- S at the Σ3 (111)[1-10] STGB in bcc W, segregant areal density 1.44 nm^-2: DFT (PBEsol) (remark: the same calculation in r2SCAN missed its lab check) ΔE_seg of the lowest-energy segregation site vs. the most stable bulk W site (negative = favourable) -2.77 eV